Simulation summary

At the CCSD(T)//ωB97X-D3(BJ) level, the gas-phase dissociation B(CH2Ph)Cl2 → BCl2 + CH2Ph (remark: not checked against measurements) shows a ΔE_diss(0 K) of 3.98 eV. According to DD-PBE0 + transition-state theory with r2SCAN prefactors, vacant O site in amorphous In–Ga–Zn oxide (In:Ga:Zn = 1:1:4) (156-atom supercell, sample 4) (remark: a learned potential made the glass; not checked against measurements; corrected for the glass's own relaxation) has an activation energy for defect diffusion (charge +2, 100–400 °C) of 1.38 eV and a log10 of the diffusion prefactor in cm²/s (charge +2, 100 to 400 °C) of -1.5.